Simulation summary

transition-state theory on r2SCAN+rVV10 run on bare Ru(0001), reaction [C4H9S]* + Ru(C6H6)(chd) → [C4H9S]Ru(C6H6)* + chd (Ru(C6H6)(chd) = (benzene)(1,3-cyclohexadiene)ruthenium) at a full inhibitor layer of butanethiol (bound by BuSH → C4H9S* + ½ H2; 5.7 per nm²), less one molecule per cell,, 1.57 nm² cell, gas at 10 Pa (remark: not checked against measurements; from a constrained structure, not a true saddle; with estimated vibrations) finished: log10 of the attempt frequency for reaction from the adsorbed state in s⁻¹ at 250 °C = 12.9, log10 of the rate constant from the adsorbed state in s⁻¹ at 250 °C = -23.7
transition-state theory on r2SCAN+rVV10 run on bare W(110), reaction Hf(NMe2)4 → Hf(NMe2)3* + NMe2* (Hf(NMe2)4 = tetrakis(dimethylamido)hafnium) at a full inhibitor layer of methanesulfonic acid (bound by MeSO3H → CH3SO3* + ½ H2; 6.1 per nm²), 1.48 nm² cell, gas at 10 Pa (remark: not checked against measurements; an inhibitor lifts off the surface, over an unknown barrier; from a constrained structure, not a true saddle; includes a rearrangement of the surface; the inhibitors move aside, over an unknown barrier; with estimated vibrations) finished: log10 of the attempt frequency for reaction from the adsorbed state in s⁻¹ at 250 °C = 8.2, log10 of the rate constant from the adsorbed state in s⁻¹ at 250 °C = -28.5
transition-state theory on r2SCAN+rVV10 run on amorphous SiO2 film surface with an areal OH density of 4.1/nm², reaction FC6H4NH2 → C6H5FN* + H* (by N-H scission, opening one of the surface's Si-O bonds), 1.45 nm² supercell, gas pressure 10 Pa (remark: this method missed its lab check on sticking probabilities; one patch of a glass that a learned potential made; the slab has a lower form; with estimated vibrations) finished: log10 of the attempt frequency for reaction from the adsorbed state in s⁻¹ at 250 °C = 12.7, log10 of the rate constant from the adsorbed state in s⁻¹ at 250 °C = -4.6
transition-state theory on r2SCAN+rVV10 run on amorphous HfO2 with 6.7 OH per nm², reaction O-[C3H9Si]* + Hf(NMe2)4 → O-Hf(NMe2)3* + [C3H9Si]NMe2 (Hf(NMe2)4 = tetrakis(dimethylamido)hafnium) at a full inhibitor layer of methoxytrimethylsilane (bound by SiMe3(OMe) + H* → SiC3H9* + CH4O; 2.5 per nm²), less one molecule per cell,, 1.19 nm² cell, gas at 10 Pa (remark: not checked against measurements; one patch of a glass that a learned potential made; with estimated vibrations) finished: log10 of the attempt frequency for reaction from the adsorbed state in s⁻¹ at 250 °C = 7.5, log10 of the rate constant from the adsorbed state in s⁻¹ at 250 °C = -6.2
transition-state theory on r2SCAN+rVV10 run on H-passivated Si(100)-2×1 with each dimer atom bonded to one H, reaction HfCp2Cl2 → Hf(C5H5)2Cl* + Cl* (opening one of the surface's Si-Si bonds; HfCp2Cl2 = dichlorobis(cyclopentadienyl)hafnium), 1.18 nm² supercell, gas pressure 10 Pa (remark: this method missed its lab check on sticking probabilities; a lower path may exist; the saddle may be that of another motion; with estimated vibrations) finished: log10 of the attempt frequency for reaction from the adsorbed state in s⁻¹ at 250 °C = 12.1, log10 of the rate constant from the adsorbed state in s⁻¹ at 250 °C = -9.5
transition-state theory on r2SCAN+rVV10 run on amorphous Si3N4 with 4.3 NH2 and 4.3 NH per nm², reaction [C5HF6O2]* + HfCl4 → Cl* + [C5HF6O2]HfCl3 at a full inhibitor layer of hexafluoroacetylacetone (enol) (bound by Hhfac + NH2* → C5HO2F6* + NH3; 1.7 per nm²), less one molecule per cell,, 1.16 nm² cell, gas at 10 Pa (remark: not checked against measurements; from a constrained structure, not a true saddle; its edge-sharing tetrahedra may be unusually reactive; one patch of a glass that a learned potential made; other bonds change too; the slab has a lower form; with estimated vibrations) finished: log10 of the attempt frequency for reaction from the adsorbed state in s⁻¹ at 250 °C = 13.1, log10 of the rate constant from the adsorbed state in s⁻¹ at 250 °C = -7.6
transition-state theory on r2SCAN+rVV10 run on clean Mo(110) surface, reaction Mo(cht)(CO)3 → Mo(cht)(CO)2* + CO* (Mo(cht)(CO)3 = tricarbonyl(cycloheptatriene)molybdenum) at a full inhibitor layer of butanal (bound by butanal → C4H7O* + ½ H2; 5.9 per nm²), 1.54 nm² supercell, gas pressure 10 Pa (remark: not checked against measurements; from a constrained structure, not a true saddle; with estimated vibrations) finished: log10 of the attempt frequency for reaction from the adsorbed state in s⁻¹ at 250 °C = 9.7, log10 of the rate constant from the adsorbed state in s⁻¹ at 250 °C = -34.7
transition-state theory on r2SCAN+rVV10 run on clean Cu(111) surface, reaction Si2Cl6 → Si2Cl5* + Cl* at a full inhibitor layer of butanethiol (bound by BuSH → C4H9S* + ½ H2; 6.1 per nm²), less one molecule per cell,, 1.48 nm² supercell, gas pressure 10 Pa (remark: not checked against measurements; the inhibitors move aside, over an unknown barrier; with estimated vibrations) finished: log10 of the attempt frequency for reaction from the adsorbed state in s⁻¹ at 400 °C = 13.0, log10 of the rate constant from the adsorbed state in s⁻¹ at 400 °C = -0.2
transition-state theory on r2SCAN+rVV10 run on p(2×2) asymmetric-dimer structure of clean Si0.5Ge0.5(100), reaction Si2H6 → SiH3* + SiH3*, 1.22 nm² supercell, gas pressure 10 Pa (remark: this method missed its lab check on sticking probabilities; a lower path may exist; one random arrangement of the alloy; with estimated vibrations) finished: log10 of the attempt frequency for reaction from the adsorbed state in s⁻¹ at 250 °C = 11.3, log10 of the rate constant from the adsorbed state in s⁻¹ at 250 °C = 5.0
transition-state theory on r2SCAN+rVV10 run on amorphous Al2O3 with 7.2 OH per nm², reaction O-[C4H12NSi]* + MoO2Cl2 → O-MoOCl2(O[C4H12NSi])* at a full inhibitor layer of bis(dimethylamino)dimethylsilane (bound by SiMe2(NMe2)2 + H* → SiC4H12N* + C2H7N; 1.8 per nm²), 1.11 nm² cell, gas at 10 Pa (remark: not checked against measurements; one patch of a glass that a learned potential made; the slab has a lower form; with estimated vibrations) finished: log10 of the attempt frequency for reaction from the adsorbed state in s⁻¹ at 400 °C = 13.2, log10 of the rate constant from the adsorbed state in s⁻¹ at 400 °C = -2.9
transition-state theory on r2SCAN+rVV10 run on bare TiN(100), reaction Mo(PhEt)2 → Mo(PhEt)* + PhEt* (Mo(PhEt)2 = bis(ethylbenzene)molybdenum) at a full inhibitor layer of trimethoxy(propyl)silane (bound by Si(nPr)(OMe)3 → SiC5H13O2* + CH3O*; 1.7 per nm²), 1.78 nm² cell, gas at 10 Pa (remark: not checked against measurements; from a constrained structure, not a true saddle; with estimated vibrations) finished: log10 of the attempt frequency for reaction from the adsorbed state in s⁻¹ at 250 °C = 12.8, log10 of the rate constant from the adsorbed state in s⁻¹ at 250 °C = -32.3
transition-state theory on r2SCAN+rVV10 run on amorphous Ta2O5 film surface with an areal OH density of 4.7/nm², reaction O-H* + Ru(EtCp)(NC4H4) → O-Ru(NC4H4)* + EtCpH (Ru(EtCp)(NC4H4) = (ethylcyclopentadienyl)(pyrrolyl)ruthenium), 1.27 nm² supercell, gas pressure 10 Pa (remark: this method missed its lab check on sticking probabilities; one patch of a glass that a learned potential made; the slab has a lower form; with estimated vibrations) finished: log10 of the attempt frequency for reaction from the adsorbed state in s⁻¹ at 250 °C = 13.0, log10 of the rate constant from the adsorbed state in s⁻¹ at 250 °C = -8.2
transition-state theory on r2SCAN+rVV10 run on amorphous WO3 surface bearing 4.1 OH groups per square nanometer, a model of the native oxide on W metal, reaction O-H* + MoO2Cl2 → O-MoOCl2(OH)*, 1.46 nm² supercell, gas pressure 10 Pa (remark: this method missed its lab check on sticking probabilities; one patch of a glass that a learned potential made; with estimated vibrations) finished: log10 of the attempt frequency for reaction from the adsorbed state in s⁻¹ at 250 °C = 12.1, log10 of the rate constant from the adsorbed state in s⁻¹ at 250 °C = 10.3
transition-state theory on r2SCAN+rVV10 run on wurtzite-structure (B4) CoO(0001) with 5.7 bridging OH per nm², standing in for the native oxide of cobalt, reaction O-H* + Ru(dmbd)(CO)3 → O-Ru(CO)3(dmbd·H)* (Ru(dmbd)(CO)3 = tricarbonyl(2,3-dimethylbutadiene)ruthenium), 1.40 nm² supercell, gas pressure 10 Pa (remark: this method missed its lab check on sticking probabilities; a lower path may exist; with estimated vibrations) finished: log10 of the attempt frequency for reaction from the adsorbed state in s⁻¹ at 250 °C = 11.8, log10 of the rate constant from the adsorbed state in s⁻¹ at 250 °C = -3.6
transition-state theory on r2SCAN+rVV10 run on amorphous MoO3 with an OH density of 4.1 nm⁻², as a model of native Mo oxide, reaction MoCl5 → MoCl4* + Cl*, 1.46 nm² supercell, gas pressure 10 Pa (remark: this method missed its lab check on sticking probabilities; an upper limit; from a constrained structure, not a true saddle; one patch of a glass that a learned potential made; with estimated vibrations) finished: log10 of the attempt frequency for reaction from the adsorbed state in s⁻¹ at 250 °C = 12.9, log10 of the rate constant from the adsorbed state in s⁻¹ at 250 °C = 8.8